Task: estimate the TASK result for As_Ga in the vicinity of the Al2O3/GaAs(001) (As-terminated) interface (8.1 Å into GaAs from interface 2, lower As-terminated (001) GaAs against Al2O3, site bonded to 4 As) (remark: one site in one model; shallow levels aren't counted).
Answer: equilibrium charge state with E_F = E_VBM of GaAs 2 e and stable charge q at the GaAs conduction-band edge Fermi level position 0.00 e